Simulation summary

## MgO [Fm-3m], Bi on Mg's site, charge +1
r²SCAN results
shortest Bi–O distance around Bi (×6): 2.26 Å
force constant k of the Bi–O stretch (6 nearest O atoms): 6.5 eV/Å²